Within r2SCAN+U, schafarzikite (FeSb2O4) is found to have a calculated bandgap energy of 1.6 eV.